With BLYP, we obtain for the rhombohedral CuAu3Mg4(11-20) surface (R-3m, #166) (11.4 Å film) a calculated bandgap energy of 0.00 eV. With WC, we obtain for the trigonal AlInPd4La2(10-10) surface (P-3m1, #164) (7.8 Å film) a calculated bandgap energy of 0.00 eV.